Compound & Space group & Method & Remark & Result \\
\hline
monoclinic AgInAl₄Se₈ (111) & No. 5 & DFT (r2SCAN) & may be polar & surface energy 0.50 J/m² \\
cubic ErInF₆ & No. 225 & hybrid DFT (HSE06) & 4f levels left out & calculated least direct gap 8.26 eV; calculated band gap with spin-orbit coupling 8.26 eV \\
orthorhombic TiNb₂B₄ (110) & No. 71 & DFT (PBEsol) & - & surface energy 3.49 J/m² \\
cubic Mo₃Zn₃N & No. 227 & DFT (r2SCAN) & - & density 9.28 g/cm³; energy above competing phases -26 meV/atom; cohesive energy 3.95 eV/atom; states at Fermi level 0.54 per eV per atom \\